DFT results

cubic tin telluride, I-for-Te substitution (I_Te), site fraction 1/16; SCAN+rVV10 (remark: doubtful: it includes the strain energy of another functional's geometry); energy of substitution: 0.31 eV
rutile-type ruthenium dioxide, (110) slab, 12.6 Å thick film; r²SCAN; work function: 5.52 eV [measured: RuO2 (P42/mnm): work function 4.9 eV]